Simulation summary

When V3Te2 (space group I4/mmm, no. 139) is calculated with DFT-LDA, the density of states within about 0.2 eV of the Fermi level is 0.738 states/eV per atom.
We ran HISS on ordered In0.5Al0.5Sb (space group Pmmn, no. 59) (remark: doubtful: it relaxed to a cell whose proportions differ from the given one's by over 8%) and found that its density of states within about 0.2 eV of the Fermi level is 0.284 states/eV per atom.
We ran vdW-DF3-opt2 on Pt2B (space group P6_3/mmc, no. 194) (+3.38% shear deformation between [0001] and [11-20]) and found that its density of states within about 0.2 eV of the Fermi level is 0.574 states/eV per atom, its energy relative to the unstrained cell is -0.327 meV/atom and its shear stress is -0.087 GPa.
When V3Mo5 (space group P4/mmm) (at 4 GPa) is calculated with r2SCAN meta-GGA (remark: doubtful: the average over energy may be far from the value at the Fermi level itself, and can even change the other way), the density of states within about 0.2 eV of the Fermi level is 0.538 states/eV per atom.
We ran r2SCAN meta-GGA on TiFeNiAl (space group F-43m, no. 216) and found that its density of states within about 0.2 eV of the Fermi level is 0.348 states/eV per atom, its mean Fermi velocity is 3.823 10⁵ m/s, its spin polarisation near the Fermi level is 92.01 % and its largest spin moment on one atom is 1.178 μB.
We ran rVV10 on WTlOBr4 (space group C2/m, no. 12) (+1.6% biaxial (100) strain at constant perpendicular cell length) and found that its density of states within about 0.2 eV of the Fermi level is 0.925 states/eV per atom and its mean in-plane stress, positive in tension is 2.159 GPa.
When La2AlTe (space group Cmcm, no. 63) is calculated with HSE06 hybrid DFT, the density of states within about 0.2 eV of the Fermi level is 0.519 states/eV per atom.
When Ta2NbMo3 (space group P4/mmm) is calculated with LAK, the density of states within about 0.2 eV of the Fermi level is 0.768 states/eV per atom.
We ran r2SCAN meta-GGA on Sc2AsSe (space group P4/mmm, no. 123) and found that its density of states within about 0.2 eV of the Fermi level is 0.396 states/eV per atom, its mean Fermi velocity is 6.258 10⁵ m/s, its shear modulus (Hill average) is 60.39 GPa, its Young's modulus (Hill average) is 148.4 GPa, its elastic constant C11 is 165.8 GPa and its elastic constant C12 is 77.00 GPa.
We ran HSE06 hybrid DFT on CrB-type ScSi and found that its density of states within about 0.2 eV of the Fermi level is 0.388 states/eV per atom and its mean Fermi velocity is 5.669 10⁵ m/s.
When ScHf5 (space group P-62m, no. 189) is calculated with DFT-LDA, the density of states within about 0.2 eV of the Fermi level is 0.695 states/eV per atom.
We ran WC on Ti2Cd (space group I4/mmm, no. 139) and found that its density of states within about 0.2 eV of the Fermi level is 0.648 states/eV per atom and its mean Fermi velocity is 2.834 10⁵ m/s.
When PdCuZn (space group I4mm, no. 107) (lattice fixed to that of PdAuZn) is calculated with r2SCAN+rVV10, the density of states within about 0.2 eV of the Fermi level is 0.325 states/eV per atom and the mean Fermi velocity is 7.798 10⁵ m/s.
We ran HSE06 hybrid DFT on Fe2P-type Pd2Ge (+1.8% shear deformation between [0001] and [11-20]) and found that its density of states within about 0.2 eV of the Fermi level is 0.188 states/eV per atom, its energy relative to the unstrained cell is 1.368 meV/atom and its shear stress is 1.628 GPa.
When Ti2IrAg (space group P4/mmm, no. 123) (lattice fixed to that of Sc2IrAg) is calculated with r2SCAN+D3(BJ)+SOC, the density of states within about 0.2 eV of the Fermi level is 0.965 states/eV per atom and the mean Fermi velocity is 2.328 10⁵ m/s.
When BaGa2Al4 (space group Cmmm, no. 65) is calculated with HSE06 hybrid DFT, the density of states within about 0.2 eV of the Fermi level is 0.316 states/eV per atom.